DFT results

When the gas-phase reaction BMe2(SiH3) → BMe2 + SiH3 is calculated with a collision-limit estimate on ωB97M-V//PBE0-D3(BJ) (remark: not checked against measurements), the log₁₀ of the upper-bound high-pressure-limit rate coefficient in s⁻¹ at 200 °C is -21.4, the log₁₀ of the upper-bound high-pressure-limit rate coefficient in s⁻¹ at 300 °C is -14.6 and the log₁₀ of the upper-bound high-pressure-limit rate coefficient in s⁻¹ at 400 °C is -9.8.
When the gas-phase reaction W(NtBu)2F2 → W(NtBu)2F + F is calculated with a collision-limit estimate on CCSD(T)//PBE0-D3(BJ) (remark: not checked against measurements), the log₁₀ of the upper-bound high-pressure-limit rate coefficient in s⁻¹ at 200 °C is -43.5, the log₁₀ of the upper-bound high-pressure-limit rate coefficient in s⁻¹ at 300 °C is -32.7 and the log₁₀ of the upper-bound high-pressure-limit rate coefficient in s⁻¹ at 400 °C is -25.2.
When the gas-phase reaction Mo(iPr)Cl5 → MoCl5 + iPr is calculated with a collision-limit estimate on r2SCAN-D4//PBE0-D3(BJ) (remark: not checked against measurements; at the collision or kT/h limit), the log₁₀ of the upper-bound high-pressure-limit rate coefficient in s⁻¹ at 200 °C is 13.0 and the log₁₀ of the upper-bound high-pressure-limit rate coefficient in s⁻¹ at 300 °C is 13.1.
When the gas-phase reaction Cu(hfac)(C2H4) → Cu(hfac) + C2H4 (hfac: hexafluoroacetylacetonato) is calculated with a collision-limit estimate on ωB97M-V//PBE0-D3(BJ) (remark: not checked against measurements), the log₁₀ of the upper-bound high-pressure-limit rate coefficient in s⁻¹ at 200 °C is 1.6, the log₁₀ of the upper-bound high-pressure-limit rate coefficient in s⁻¹ at 300 °C is 4.5 and the log₁₀ of the upper-bound high-pressure-limit rate coefficient in s⁻¹ at 400 °C is 6.6.
We ran a collision-limit estimate on PBE0-D3(BJ) on the gas-phase reaction MgCl(NCO) → MgCl + NCO (remark: not checked against measurements) and found that its log₁₀ of the upper-bound high-pressure-limit rate coefficient in s⁻¹ at 200 °C is -30.7, its log₁₀ of the upper-bound high-pressure-limit rate coefficient in s⁻¹ at 300 °C is -22.2 and its log₁₀ of the upper-bound high-pressure-limit rate coefficient in s⁻¹ at 400 °C is -16.2.
We ran a collision-limit estimate on PBE0-D3(BJ) on the gas-phase reaction Ti(NMe2)3 → Ti(NMe2)2 + NMe2 (remark: not checked against measurements) and found that its log₁₀ of the upper-bound high-pressure-limit rate coefficient in s⁻¹ at 200 °C is -16.9, its log₁₀ of the upper-bound high-pressure-limit rate coefficient in s⁻¹ at 300 °C is -10.6 and its log₁₀ of the upper-bound high-pressure-limit rate coefficient in s⁻¹ at 400 °C is -6.1.
We ran a collision-limit estimate on ωB97M(2)//PBE0-D3(BJ) on the gas-phase reaction Ge(NMe2)2(OiPr)2 → Ge(NMe2)(OiPr)2 + NMe2 (remark: not checked against measurements) and found that its log₁₀ of the upper-bound high-pressure-limit rate coefficient in s⁻¹ at 200 °C is -14.8, its log₁₀ of the upper-bound high-pressure-limit rate coefficient in s⁻¹ at 300 °C is -8.6 and its log₁₀ of the upper-bound high-pressure-limit rate coefficient in s⁻¹ at 400 °C is -4.3.
When the gas-phase reaction TiMe2 → TiMe + Me is calculated with a collision-limit estimate on CCSD(T)//PBE0-D3(BJ) (remark: not checked against measurements; a large T1 diagnostic), the log₁₀ of the upper-bound high-pressure-limit rate coefficient in s⁻¹ at 200 °C is -13.3, the log₁₀ of the upper-bound high-pressure-limit rate coefficient in s⁻¹ at 300 °C is -8.1 and the log₁₀ of the upper-bound high-pressure-limit rate coefficient in s⁻¹ at 400 °C is -4.5.
When the gas-phase reaction AlMe2(Me-amd) → AlMe(Me-amd) + Me (Me-amd: N,N'-dimethylacetamidinato) is calculated with a collision-limit estimate on r2SCAN-D4//PBE0-D3(BJ) (remark: not checked against measurements), the log₁₀ of the upper-bound high-pressure-limit rate coefficient in s⁻¹ at 200 °C is -17.8, the log₁₀ of the upper-bound high-pressure-limit rate coefficient in s⁻¹ at 300 °C is -11.4 and the log₁₀ of the upper-bound high-pressure-limit rate coefficient in s⁻¹ at 400 °C is -7.0.
We ran a collision-limit estimate on CCSD(T)//PBE0-D3(BJ) on the gas-phase reaction La(OMe)3 → La(OMe)2 + OMe (remark: not checked against measurements) and found that its log₁₀ of the upper-bound high-pressure-limit rate coefficient in s⁻¹ at 200 °C is -31.5, its log₁₀ of the upper-bound high-pressure-limit rate coefficient in s⁻¹ at 300 °C is -22.9 and its log₁₀ of the upper-bound high-pressure-limit rate coefficient in s⁻¹ at 400 °C is -16.8.
When the gas-phase reaction [V(OMe)4]2 → 2 V(OMe)4 is calculated with a collision-limit estimate on PBE0-D3(BJ) (remark: not checked against measurements; a ground state's spin is unsure; at the collision or kT/h limit), the log₁₀ of the upper-bound high-pressure-limit rate coefficient in s⁻¹ at 400 °C is 13.1.
We ran a collision-limit estimate on r2SCAN-D4//PBE0-D3(BJ) on the gas-phase reaction ScCp2(NEt2) → ScCp2 + NEt2 (remark: not checked against measurements) and found that its log₁₀ of the upper-bound high-pressure-limit rate coefficient in s⁻¹ at 200 °C is -10.7, its log₁₀ of the upper-bound high-pressure-limit rate coefficient in s⁻¹ at 300 °C is -5.2 and its log₁₀ of the upper-bound high-pressure-limit rate coefficient in s⁻¹ at 400 °C is -1.4.
We ran a collision-limit estimate on ωB97M(2)//PBE0-D3(BJ) on the gas-phase reaction AlH2(nPr) → AlH2 + nPr (remark: not checked against measurements) and found that its log₁₀ of the upper-bound high-pressure-limit rate coefficient in s⁻¹ at 200 °C is -17.8, its log₁₀ of the upper-bound high-pressure-limit rate coefficient in s⁻¹ at 300 °C is -11.4 and its log₁₀ of the upper-bound high-pressure-limit rate coefficient in s⁻¹ at 400 °C is -7.0.
When the gas-phase reaction SnHEt3 → SnEt3 + H is calculated with a collision-limit estimate on CCSD(T)//PBE0-D3(BJ) (remark: not checked against measurements), the log₁₀ of the upper-bound high-pressure-limit rate coefficient in s⁻¹ at 200 °C is -18.8, the log₁₀ of the upper-bound high-pressure-limit rate coefficient in s⁻¹ at 300 °C is -12.7 and the log₁₀ of the upper-bound high-pressure-limit rate coefficient in s⁻¹ at 400 °C is -8.4.
When the gas-phase reaction SeHPh → SeH + Ph is calculated with a collision-limit estimate on r2SCAN-D4//PBE0-D3(BJ) (remark: not checked against measurements), the log₁₀ of the upper-bound high-pressure-limit rate coefficient in s⁻¹ at 200 °C is -15.2, the log₁₀ of the upper-bound high-pressure-limit rate coefficient in s⁻¹ at 300 °C is -9.5 and the log₁₀ of the upper-bound high-pressure-limit rate coefficient in s⁻¹ at 400 °C is -5.5.
We ran a collision-limit estimate on ωB97M-V//PBE0-D3(BJ) on the gas-phase reaction BMe2(NMe2) → BMe(NMe2) + Me (remark: not checked against measurements) and found that its log₁₀ of the upper-bound high-pressure-limit rate coefficient in s⁻¹ at 200 °C is -29.0, its log₁₀ of the upper-bound high-pressure-limit rate coefficient in s⁻¹ at 300 °C is -20.7 and its log₁₀ of the upper-bound high-pressure-limit rate coefficient in s⁻¹ at 400 °C is -14.8.